Calculated properties

Within MACE-MPA-0 (machine-learned potential), tetragonal Ac2O2BrCl in P4mm, #99 is found to have an enthalpy of mixing ΔH_mix from the P4/nmm end members AcOBr and AcOCl of 3.996 meV/atom.